Compound & Case & Method & Remark & Result \\
\hline
wet-etch step hydrolysing the Si-H bond of SiH2(GeH3)-H (SiGe cluster model) with water and assisting NH3 & 3 extra explicit H2O, [etchant] = 1 M, associative pathway & ωB97M-V/SMD//B3LYP-D4 & this method missed its lab check & ΔE_elec of the reactant complex vs. separated reactants -21.7 kJ/mol; electronic energy of the first transition state (Si–O bond formation with hydrogen transfer) with respect to the isolated reactants 22.5 kJ/mol; electronic energy of the adduct intermediate relative to the separated reactants 4.0 kJ/mol; electronic energy of the second transition state (Si–H bond breaking with hydrogen transfer) with respect to the isolated reactants 48.9 kJ/mol; relative electronic energy of the product complex (separated reactants set to zero) -59.3 kJ/mol \\
stepped V(110) surface with a single Rh adatom at a close-packed step & - & transition-state theory on PBEsol & the same calculation in r2SCAN+rVV10 missed its lab check on barriers; the adatom is metastable, as it's lower once it enters or rearranges the surface; the prefactor is assumed, and may be tenfold off & push-out rate per path for descending the step at 25 °C 600000 s⁻¹; push-out rate per path for descending the step at 100 °C 1.2e+07 s⁻¹; push-out rate per path for descending the step at 250 °C 3.6e+08 s⁻¹; push-out rate per path for descending the step at 400 °C 2.4e+09 s⁻¹ \\
clean β-Si3N4(0001) surface & Si atom (bonded to 3 C and N; Si-C 1.85 to 1.89 Å, Si-N 1.89 Å) of intact adsorbed SiMe3(NHSiMe3), adsorbed at an areal density of 0.67/nm² & HSE06 ΔSCF on r2SCAN+rVV10 geometries & not checked against measurements; the surface is metastable, as it has a lower form; at best metastable, as a reacted form is lower & shift in Si 2p3/2 binding energy relative to Si bonded to N and 3 C in SiMe3(NHSiMe3) gas 1.40 eV \\
reaction H2* → 2 H* on Ni/Si-terminated NiSi(111) precovered with 6.9 Cl per nm² & simulation cell of 1.16 nm² in the surface plane & rev-vdW-DF2 & this method missed its lab check on clean surfaces' barriers; the layer rearranges into a higher form than its reference, and a lower one may exist; DFT didn't follow the whole path & activation energy of the reverse reaction from the separately adsorbed products 0.45 eV \\